When Ca2Al(OH)6Br·2H2O (space group P-1) is calculated with r2SCAN+rVV10, the mean atomic volume is 10 Å3/atom.